Calculated properties

TiCl4 adsorbed on GaN(10-10) with one OH on each top Ga and one H on each top N, coverage 1.01 per nm², intact by r2SCAN+rVV10 → shortest bond from adsorbate Ti to surface O 2.14 Å, shortest hydrogen bond (N-H···Cl, from the surface's H to the acceptor) 2.50 Å, largest change in Ti-Cl bond length on adsorption 0.247 Å
TiCl4 on O-precovered Ir(111) (quarter monolayer, fcc hollows, 2×2 periodicity), coverage 0.98 per nm², intact by vdW-DF2 → shortest bond from adsorbate Ti to surface O 1.98 Å
Ti(NMe2)4 adsorbed on bare anatase TiO2(101), coverage 0.52 per nm², intact by r2SCAN+rVV10 (remark: partly dissociated, with a bond stretched by over 18%; at best metastable, as a reacted form is lower in r2SCAN+rVV10) → shortest bond from adsorbate Ti to surface O 2.17 Å, shortest bond from adsorbate N to surface Ti 2.09 Å, largest change in Ti-N bond length on adsorption 0.377 Å, largest change in C-N bond length on adsorption 0.029 Å, largest change in C-H bond length on adsorption -0.013 Å
TiCl4 on O-precovered Pt(111) (quarter monolayer, fcc hollows, 2×2 periodicity), coverage 0.94 per nm², intact by vdW-DF2 (remark: a bond of the surface opens) → shortest bond from adsorbate Ti to surface O 1.74 Å